[r²SCAN+rVV10] Br5CPr3 (P-1): effective mass of holes at 12° to the b-axis = 0.38 m0, mh at 21° to the (001) plane normal = 2.4 m0, valence-band hole effective mass at an angle of 5° to the reciprocal axis a* = 8.9 m0